Computed values

Task: estimate the r²SCAN result for Ba2Sr(BO3)2 (C2/m).
Answer: crystallographic density D_x 4.93 g/cc, energy above the convex hull of competing phases -2 meV/atom and cohesive energy 6.26 eV per atom

Task: estimate the r²SCAN result for YGe3N5 (P212121).
Answer: E_form -0.45 eV per atom

Task: estimate the r²SCAN result for YMo2N3 (P-3).
Answer: E_form -1.02 eV per atom

Task: estimate the r2SCAN+rVV10 result for LaMg2MnGaP4 (Pnma).
Answer: crystallographic density D_x 3.62 g/cc, energy above the convex hull of competing phases 108 meV/atom and cohesive energy 3.99 eV per atom

Task: estimate the r2SCAN+U result for a (001) slab of MnFeF5 (P21/c).
Answer: surface energy σ 0.45 J/m2

Q: What does r²SCAN give for KSb (P21/c)?
A: The shear modulus G is 8 GPa and the Young's modulus is 20 GPa.

Q: What does HSE give for KSrSb (F-43m)?
A: The calculated minimum direct band gap is 2.17 eV.

Q: What does r²SCAN give for K3LiSiO4 (P21/c)?
A: The E_form is -2.33 eV per atom.

Task: estimate the r2SCAN+rVV10 result for InGa3Sb4 (I-43m).
Answer: calculated bandgap energy 0.34 eV
Measurements on Ga0.75In0.25Sb (alloy, F-43m) find a band gap of 0.5 eV (polycrystal, 300 K, electrical and optical).

Task: estimate the r2SCAN+U result for Fe4Ti3O12 (P1).
Answer: bulk modulus K 146 GPa

Q: What does r²SCAN give for ScFe10Co5Be32 (F-43m)?
A: The site magnetic moment (max.) is 2.70 μB, the spontaneous magnetization is 0.85 T, the magnitude of the spin polarisation of the Fermi-level density of states is 6 % and the energy by which FM order is favored over the best competing order is 48 meV per magnetic atom.

Q: What does r²SCAN give for Co2Rh (P63/mmc)?
A: The crystallographic density D_x is 10.20 g/cc, the energy above the convex hull of competing phases is -16 meV/atom, the cohesive energy is 5.00 eV per atom and the DOS at the Fermi level is 0.82 per eV per atom.